{"formula": "clean (010) face of orthorhombic NiSi (Pnma, shortest axis b)", "case": "Cl atom (in Cl4W; bonded to W, and to Si of the surface) of reacted WCl5 (split into Cl4W (on Ni and Si) and Cl (on Si)), surface coverage 0.89 nm⁻²", "xc": "RPBE ΔSCF on r²SCAN+rVV10 geometries", "remark": "not checked against measurements; the thin slab distorts; the surface is metastable, as it has a lower form; other products may be lower", "BE(Cl 2p3/2) + Φ(adsorbate-free surface) − BE(Cl 2p3/2, Cl bonded to H in HCl gas) [eV]": -3.73}
{"formula": "clean monoclinic ZrO2(-111) surface", "case": "Cl atom (bonded to Si, and to Zr of the surface; one of 2 alike) of intact adsorbed SiCl4, surface coverage 0.75 nm⁻²", "xc": "PBEsol ΔSCF on r²SCAN+rVV10 geometries", "remark": "not checked against measurements; at best metastable, as a reacted form is lower", "chemical shift ΔEb of the chlorine 2p3/2 binding energy relative to chlorine bonded to silicon in SiCl4 vapour [eV]": -2.42}
{"formula": "0.25 ML O(fcc)/Ir(111)-(2×2)", "case": "Cl atom (bonded to S; one of 2 alike) of intact adsorbed SOCl2, surface coverage 0.98 nm⁻²", "xc": "r²SCAN ΔSCF on r²SCAN+rVV10 geometries", "remark": "not checked against measurements; at best metastable, as a reacted form is lower", "BE(Cl 2p3/2) + Φ(adsorbate-free surface) − BE(Cl 2p3/2, Cl bonded to S in SOCl2 gas) [eV]": -2.81, "Cl 2p3/2 BE shift, initial-state part (adsorbate-free surface WF added, reference: Cl bonded to S in gas-phase SOCl2) [eV]": 0.18, "Cl 2p3/2 BE shift due to final-state effects, referenced to Cl bound to S in SOCl2 vapor (WF of the adsorbate-free surface added to the BE) [eV]": -2.99}
{"formula": "pristine cobalt (0001) substrate", "case": "Cl atom (bonded to Mo, and to 2 Co of the surface; one of 2 alike) of intact adsorbed MoOCl4, surface coverage 1.19 nm⁻²", "xc": "RPBE ΔSCF on r²SCAN+rVV10 geometries", "remark": "not checked against measurements; at best metastable, as a reacted form is lower", "BE(Cl 2p3/2) + Φ(adsorbate-free surface) − BE(Cl 2p3/2, Cl bonded to Mo in MoOCl4 gas) [eV]": -2.06}
{"formula": "clean Ge(100)-p(2×2) surface with asymmetric dimers", "case": "Cl atom (in Cl3Zr; bonded to Zr, and to Ge of the surface) of the adsorbed product of the step ZrCl4 → ZrCl3* + Cl*, surface coverage 0.78 nm⁻²", "xc": "PBEsol ΔSCF on r²SCAN+rVV10 geometries", "remark": "not checked against measurements; the product may have lower forms", "chemical shift ΔEb of the chlorine 2p3/2 binding energy relative to chlorine bonded to zirconium in ZrCl4 vapour [eV]": -2.61}
{"formula": "fluorinated ZnO(10-10) (wurtzite) with F at 11.9 per nm²", "case": "Cl atom (bonded to Mo) of intact adsorbed MoO2Cl2, surface coverage 0.75 nm⁻²", "xc": "r²SCAN ΔSCF on r²SCAN+rVV10 geometries", "remark": "not checked against measurements; the surface is metastable, as it has a lower form; partly dissociated, with a bond stretched by over 18%; at best metastable, as a reacted form is lower; a bond of the surface opens", "chemical shift ΔEb of the chlorine 2p3/2 binding energy relative to chlorine bonded to molybdenum in MoO2Cl2 vapour [eV]": -1.46, "Cl 2p3/2 BE shift, initial-state part (reference: Cl bonded to Mo in gas-phase MoO2Cl2) [eV]": -0.02, "screening contribution to the Cl 2p3/2 binding energy shift with respect to Cl bound to Mo in gaseous MoO2Cl2 [eV]": -1.44}
{"formula": "bare bixbyite In2O3(111)", "case": "Cl atom (in Cl3Hf; bonded to Hf, and to In of the surface; one of 2 alike) of reacted HfCl4 (split into Cl3Hf (on In and O) and Cl (on In)), coverage 0.56 per nm²", "xc": "r²SCAN ΔSCF on r²SCAN+rVV10 geometries", "remark": "not checked against measurements; other products may be lower", "chemical shift ΔEb of the chlorine 2p3/2 binding energy relative to chlorine bonded to hafnium in HfCl4 vapour [eV]": -2.31, "Cl 2p3/2 BE shift, initial-state part (reference: Cl bonded to Hf in gas-phase HfCl4) [eV]": -1.02, "screening contribution to the Cl 2p3/2 binding energy shift with respect to Cl bound to Hf in gaseous HfCl4 [eV]": -1.29}
{"formula": "amorphous SiO2 with 4.1 F atoms/nm²", "case": "Cl atom (bonded to Al; one of 3 alike) of intact adsorbed AlCl3, surface coverage 0.69 nm⁻²", "xc": "HSE06 ΔSCF on r²SCAN+rVV10 geometries", "remark": "not checked against measurements; one small patch, and a learned potential made the glass; the surface is metastable, as it has a lower form", "chemical shift ΔEb of the chlorine 2p3/2 binding energy relative to chlorine bonded to aluminum in AlCl3 vapour [eV]": -1.67}
{"formula": "adsorbate-free cubic-phase TaN(100) with structural distortion", "case": "Cl atom (bonded to W) of intact adsorbed WCl5, surface coverage 0.65 nm⁻²", "xc": "r²SCAN ΔSCF on r²SCAN+rVV10 geometries", "remark": "not checked against measurements; the thin slab distorts; the surface is metastable, as it has a lower form; the slab is probably too thin, so it may be 0.4 eV off", "BE(Cl 2p3/2) + Φ(adsorbate-free surface) − BE(Cl 2p3/2, Cl bonded to H in HCl gas) [eV]": -6.47, "Cl 2p3/2 BE shift, initial-state part (adsorbate-free surface WF added, reference: Cl bonded to H in gas-phase HCl) [eV]": -3.01, "Cl 2p3/2 BE shift due to final-state effects, referenced to Cl bound to H in HCl vapor (WF of the adsorbate-free surface added to the BE) [eV]": -3.46}
{"formula": "bare monoclinic HfO2(-111)", "case": "Cl atom (in Cl2Si; bonded to Si) of the adsorbed product of the step SiCl3* → SiCl2* + Cl* (earlier: Si2Cl6 dissociates at its bond to SiCl3; SiCl3 = trichlorosilyl), coverage 0.76 per nm²", "xc": "r²SCAN ΔSCF on r²SCAN+rVV10 geometries", "remark": "not checked against measurements; the product may have lower forms", "chemical shift ΔEb of the chlorine 2p3/2 binding energy relative to chlorine bonded to silicon in Si2Cl6 vapour [eV]": -1.15, "Cl 2p3/2 BE shift, initial-state part (reference: Cl bonded to Si in gas-phase Si2Cl6) [eV]": -0.32, "screening contribution to the Cl 2p3/2 binding energy shift with respect to Cl bound to Si in gaseous Si2Cl6 [eV]": -0.83}
{"formula": "AlN(0001), with NH2 on three in four of the top Al atoms and NH3 on the rest", "case": "Cl atom (in ClF, which has no bond to the surface; bonded to F; accepting 2 H bonds from N) of reacted ClF3 (split into ClF2 (with no bond to the surface) and F (on H)), coverage 1.00 per nm²", "xc": "HSE06 ΔSCF on r²SCAN+rVV10 geometries", "remark": "not checked against measurements; the slab has an unscreened polarization field; other products may be lower; less sure, as electrons probably drifted into a level that the hole pulls down", "Cl 2p3/2 core-level shift with respect to Cl bound to 3 F atoms in gaseous ClF3 [eV]": -8.53}
{"formula": "pristine tungsten (110) substrate", "case": "Cl atom (in Cl4Ta; bonded to Ta) of reacted TaCl5 (split into Cl4Ta (on W) and Cl (on W)), surface coverage 0.88 nm⁻²", "xc": "r²SCAN ΔSCF on r²SCAN+rVV10 geometries", "remark": "not checked against measurements; other products may be lower", "ΔEB(Cl 2p3/2) + Φ(adsorbate-free surface), relative to the average over 5 Cl bonded to Ta in gaseous TaCl5 [eV]": -2.61, "initial-state part of the Cl 2p3/2 shift (relative to Cl bonded to Ta in gaseous TaCl5, a mean over 5 such atoms, after adding the adsorbate-free surface's work function) [eV]": -0.59, "final-state (screening) part of the Cl 2p3/2 shift (relative to Cl bonded to Ta in gaseous TaCl5, a mean over 5 such atoms, after adding the adsorbate-free surface's work function) [eV]": -2.02}
{"formula": "bare (110) face of NiAl", "case": "Cl atom (bonded to Nb, and to Al of the surface; one of 4 alike) of intact adsorbed NbCl5, surface coverage 1.08 nm⁻²", "xc": "PBEsol ΔSCF on r²SCAN+rVV10 geometries", "remark": "not checked against measurements", "ΔEB(Cl 2p3/2) + Φ(adsorbate-free surface), relative to the average over 5 Cl bonded to Nb in gaseous NbCl5 [eV]": -2.40}
{"formula": "bare (110) face of GaAs", "case": "Cl atom (bonded to Ga of the surface) of reacted Cl2 (split into Cl (on As) and Cl (on Ga)), surface coverage 0.74 nm⁻²", "xc": "r²SCAN ΔSCF on r²SCAN+rVV10 geometries", "remark": "not checked against measurements; other products may be lower", "Cl 2p3/2 core-level shift with respect to Cl bound to another Cl in gaseous Cl2 [eV]": -5.04, "Cl 2p3/2 initial-state shift vs Cl bound to Cl in gaseous Cl2 [eV]": -2.47, "final-state term of the Cl 2p3/2 CLS (ref. Cl bound to Cl in gas-phase Cl2) [eV]": -2.57}
{"formula": "pristine platinum (111) substrate", "case": "Cl atom (in Cl3MoO; bonded to Mo) of the adsorbed product of the step MoOCl4 → MoOCl3* + Cl*, surface coverage 0.94 nm⁻²", "xc": "PBEsol ΔSCF on r²SCAN+rVV10 geometries", "remark": "not checked against measurements; the program warned about the relaxation's electronic state; the product may have lower forms; a charge-transfer final state, so the main line may lie higher", "BE(Cl 2p3/2) + Φ(adsorbate-free surface) − BE(Cl 2p3/2, Cl bonded to Mo in MoOCl4 gas) [eV]": -2.25}
{"formula": "hydroxylated anatase TiO2(001), with 4.7 terminal OH per nm²", "case": "Cl atom (bonded to Zr) of intact adsorbed ZrCl4, coverage 0.78 per nm²", "xc": "r²SCAN ΔSCF on r²SCAN+rVV10 geometries", "remark": "not checked against measurements; the real surface's full reconstruction is left out", "chemical shift ΔEb of the chlorine 2p3/2 binding energy relative to chlorine bonded to zirconium in ZrCl4 vapour [eV]": -2.83, "Cl 2p3/2 BE shift, initial-state part (reference: Cl bonded to Zr in gas-phase ZrCl4) [eV]": -1.52, "screening contribution to the Cl 2p3/2 binding energy shift with respect to Cl bound to Zr in gaseous ZrCl4 [eV]": -1.31}
{"formula": "gaseous hexachlorodisilane (Si2Cl6)", "case": "Cl atom (bonded to Si; one of 6 alike), isolated molecule", "xc": "all-electron r²SCAN ΔSCF on r²SCAN+rVV10 geometries", "chemical shift ΔEb of the chlorine 2p3/2 binding energy relative to chlorine bonded to hydrogen in HCl vapour [eV]": -0.89}
{"formula": "fluorinated α-Al2O3(1-102) slab with 8.2 terminal plus 8.2 bridging F/nm²", "case": "Cl atom (bonded to Al of the surface) of reacted HfCl4 (split into Cl3Hf (on F) and Cl (on Al)), surface coverage 0.82 nm⁻²", "xc": "r²SCAN ΔSCF on r²SCAN+rVV10 geometries", "remark": "not checked against measurements; the surface is metastable, as it has a lower form; other products may be lower", "chemical shift ΔEb of the chlorine 2p3/2 binding energy relative to chlorine bonded to hafnium in HfCl4 vapour [eV]": 1.72, "Cl 2p3/2 BE shift, initial-state part (reference: Cl bonded to Hf in gas-phase HfCl4) [eV]": 1.92, "screening contribution to the Cl 2p3/2 binding energy shift with respect to Cl bound to Hf in gaseous HfCl4 [eV]": -0.20}
{"formula": "bare zinc-blende ZnS(110)", "case": "Cl atom (bonded to Hf; one of 2 alike) of intact adsorbed HfCl4, surface coverage 0.82 nm⁻²", "xc": "HSE06 ΔSCF on r²SCAN+rVV10 geometries", "remark": "not checked against measurements", "chemical shift ΔEb of the chlorine 2p3/2 binding energy relative to chlorine bonded to hafnium in HfCl4 vapour [eV]": -1.97}
{"formula": "bare (100) face of TiN", "case": "Cl atom (bonded to Si) of intact adsorbed SiH3Cl, surface coverage 0.86 nm⁻²", "xc": "r²SCAN ΔSCF on r²SCAN+rVV10 geometries", "remark": "not checked against measurements; at best metastable, as a reacted form is lower; the hole is probably overscreened in this small cell; a charge-transfer final state, so the main line may lie higher", "BE(Cl 2p3/2) + Φ(adsorbate-free surface) − BE(Cl 2p3/2, Cl bonded to Si in SiH3Cl gas) [eV]": -4.23, "Cl 2p3/2 BE shift due to final-state effects, referenced to Cl bound to Si in SiH3Cl vapor (WF of the adsorbate-free surface added to the BE) [eV]": -2.08}
{"formula": "bare (111) face of Cu2O", "case": "Cl atom (in Cl2HSi; bonded to Si, and to Cu of the surface) of reacted SiHCl3 (split into Cl2HSi (on Cu and O) and Cl (on Cu)), surface coverage 0.81 nm⁻²", "xc": "PBEsol ΔSCF on r²SCAN+rVV10 geometries", "remark": "not checked against measurements; another termination may be more stable; the surface is metastable, as it has a lower form; includes a rearrangement of the slab; other products may be lower", "chemical shift ΔEb of the chlorine 2p3/2 binding energy relative to chlorine bonded to silicon in SiHCl3 vapour [eV]": -0.96}
{"formula": "bare (10-10) face of GaN", "case": "Cl atom (bonded to Ga of the surface) of reacted SiCl4 (split into Cl3Si (on Ga and N) and Cl (on Ga)), surface coverage 1.01 nm⁻²", "xc": "HSE06 ΔSCF on r²SCAN+rVV10 geometries", "remark": "not checked against measurements; other products may be lower", "chemical shift ΔEb of the chlorine 2p3/2 binding energy relative to chlorine bonded to silicon in SiCl4 vapour [eV]": -3.44}
{"formula": "NH2/NH-terminated β-Si3N4(0001) with 6.0 NH2 nm⁻² and 6.0 NH nm⁻²", "case": "Cl atom (in Cl2H3N2Si; bonded to Si; one of 2 alike) of the adsorbed product of the step N-SiCl3* + N2H4 → N-SiCl2(NHNH2)* + HCl (earlier: SiCl4 binds at N-H and loses Cl as HCl), surface coverage 0.67 nm⁻²", "xc": "r²SCAN ΔSCF on r²SCAN+rVV10 geometries", "remark": "not checked against measurements; the product may have lower forms", "chemical shift ΔEb of the chlorine 2p3/2 binding energy relative to chlorine bonded to silicon in SiCl4 vapour [eV]": -2.49, "Cl 2p3/2 BE shift, initial-state part (reference: Cl bonded to Si in gas-phase SiCl4) [eV]": -1.49, "screening contribution to the Cl 2p3/2 binding energy shift with respect to Cl bound to Si in gaseous SiCl4 [eV]": -1.00}
{"formula": "Ru(0001), with a quarter layer of O in hcp hollows (2×2)", "case": "Cl atom (bonded to Ta; one of 2 alike) of intact adsorbed TaCl5, coverage 0.99 per nm²", "xc": "PBEsol ΔSCF on r²SCAN+rVV10 geometries", "remark": "not checked against measurements", "ΔEB(Cl 2p3/2) + Φ(adsorbate-free surface), relative to the average over 5 Cl bonded to Ta in gaseous TaCl5 [eV]": -2.69}